| formula | symmetry | functional | V/N [Å3/atom] |
|---|---|---|---|
| KBi(BO3)2 | R-3 | HSE06+D3 | 13.0 |